Calculated properties

RPA@r²SCAN predicts that calcium telluride (P6_3/mmc) (at 1.5 GPa, starting from the wurtzite structure) has an enthalpy relative to the NiAs type structure of 189.7 meV/atom.